Simulation summary

Co2 Fe1 Mn1 (P4/mmm), Ni-for-Fe substitution, 25% Ni; r²SCAN; density of states within about 0.4 eV of the Fermi level 0.543 states/eV per atom; spin polarisation near the Fermi level -14.87 %; net spin moment of the cell 35.41 μB; largest spin moment on one atom 3.254 μB
N4 V2 Zr1 (Cmcm); HSE; density of states within about 0.4 eV of the Fermi level 0.273 states/eV per atom
Ni12 Si7 Zr2 (P$\bar{3}$); WC; density of states within about 0.4 eV of the Fermi level 0.535 states/eV per atom
Mo3 Se3 Te5 Ti1 (P1); DFT-LDA; density of states within about 0.4 eV of the Fermi level 0.468 states/eV per atom
Ca1 Rh1 Si1 (P4/nmm), In-for-Si substitution, 1 in 8; DFT-LDA; density of states within about 0.4 eV of the Fermi level 0.531 states/eV per atom
Ga6 La1 Pt4 (P$\bar{6}$m2); r²SCAN; density of states within about 0.4 eV of the Fermi level 0.348 states/eV per atom
AuNi5Te8 (I-4m2), neutral Ni vacancy (6-fold site), 28-atom cell; HSE; density of states within about 0.4 eV of the Fermi level 0.471 states/eV per atom
Ir1 O5 Ti2 (C2/m), neutral missing Ti atom (site 1 of 2), 48-atom cell; r²SCAN; density of states within about 0.4 eV of the Fermi level 0.259 states/eV per atom; net spin moment of the cell 0.000 μB; largest spin moment on one atom 0.406 μB
Ag1 Mg2 Pt9 (P4/mmm), Cu-for-Mg substitution, 1 in 4; SOGGA11; density of states within about 0.4 eV of the Fermi level 0.814 states/eV per atom
Ge3 Nb8 Si3 Ti2 (P1), neutral interstitial H atom, 32-atom cell; HSE; density of states within about 0.4 eV of the Fermi level 0.456 states/eV per atom
Al1 Mo1 V6 (Amm2), Si-for-Al substitution, 1 in 4; GGA-PBEsol; density of states within about 0.4 eV of the Fermi level 1.065 states/eV per atom
Co4Pt3Pd (P4/mmm), Ir substituting for Pt (site 1 of 2), 16.7% Ir; GGA-PBEsol; density of states within about 0.4 eV of the Fermi level 1.261 states/eV per atom; spin polarisation near the Fermi level -44.63 %; net spin moment of the cell 17.61 μB; largest spin moment on one atom 1.886 μB
Mo3 Ti1 (Immm); GGA-PBEsol; density of states within about 0.4 eV of the Fermi level 0.696 states/eV per atom; shear modulus (Hill average) 91.40 GPa; Young's modulus (Hill average) 242.6 GPa; Poisson's ratio (Hill average) 0.327; longitudinal speed of sound in a polycrystal 6.239 km/s; transverse speed of sound in a polycrystal 3.164 km/s
ZrTi2PdO (I4/mcm); OFR2; density of states within about 0.4 eV of the Fermi level 0.799 states/eV per atom
PdHgRh2O6 (Cmmm); HSE; density of states within about 0.4 eV of the Fermi level 0.248 states/eV per atom
Au1 Ga4 Pd3 Sr2 (P$\bar{4}$m2); HSE; density of states within about 0.4 eV of the Fermi level 0.424 states/eV per atom